SrAg2Te2(11-20) slab (space group P-3m1, No. 164), 6.9 Å thick | vdW-DF-C09 | calculated band gap: 1.33 eV
Ni5GeAs2 (space group Immm), (001) surface, 16.8 Å film | HISS | calculated band gap: 0.00 eV